Calculations on GaSnBi (I4mm) (+1% biaxial strain in the (100) plane, other dimensions held) with PBEsol yield a density of states within about 0.2 eV of the Fermi level of 0.512 states/eV per atom, a mean Fermi velocity of 10.99 10⁵ m/s, an energy relative to the unstrained cell of 1.799 meV/atom and a mean in-plane stress, positive in tension of 1.133 GPa.
With rVV10, we obtain for ScPtCuGa (F$\bar{4}$3m, cubic) a density of states within about 0.2 eV of the Fermi level of 0.485 states/eV per atom and a mean Fermi velocity of 5.562 10⁵ m/s.
Calculations on HgTe (P6$_{3}$/mmc, hexagonal) (at 2 GPa) with HSE06 (remark: doubtful: it relaxed to a cell whose proportions differ from the given one's by over 8%) yield a density of states within about 0.2 eV of the Fermi level of 0.311 states/eV per atom and a mean Fermi velocity of 1.967 10⁵ m/s.
With LDA, we obtain for HfTe$_{2}$ (P6$_{3}$/mmc, hexagonal) a density of states within about 0.2 eV of the Fermi level of 0.342 states/eV per atom.
With PBEsol, we obtain for YIr$_{2}$In (P6$_{3}$/mmc, hexagonal) (remark: doubtful: the average over energy may be far from the value at the Fermi level itself, and can even change the other way) a density of states within about 0.2 eV of the Fermi level of 1.107 states/eV per atom.
With LDA (VWN), we obtain for LiIrPb2O6 (R3) a density of states within about 0.2 eV of the Fermi level of 0.416 states/eV per atom.
With PBEsol+SOC, we obtain for UNiP$_{2}$ (P4/nmm, tetragonal) (+0.5% biaxial strain in the (001) plane) a density of states within about 0.2 eV of the Fermi level of 1.343 states/eV per atom, a largest spin moment on one atom of 0.872 μB and a largest orbital moment on one atom, in size of 1.165 μB.
Calculations on Hg$_{3}$Sn$_{2}$Se$_{5}$ (I4/mmm, tetragonal) (on the lattice of Pb3Sn2Se5) with r²SCAN yield a density of states within about 0.2 eV of the Fermi level of 0.280 states/eV per atom.
With WC, we obtain for HfTi$_{2}$C$_{2}$ (P3m1, trigonal) (at 2.5 GPa) a density of states within about 0.2 eV of the Fermi level of 0.388 states/eV per atom.
Calculations on AgCu2AsSe4 (I-42m) (on the lattice of AgCu2SbSe4) with LDA yield a density of states within about 0.2 eV of the Fermi level of 0.324 states/eV per atom.
Calculations on Nb$_{4}$Pt$_{5}$Pd (P4/mmm, tetragonal) with LDA yield a density of states within about 0.2 eV of the Fermi level of 0.703 states/eV per atom.
Calculations on HfRhIn5 (P4/mmm) with LDA+U+SOC yield a density of states within about 0.2 eV of the Fermi level of 0.423 states/eV per atom.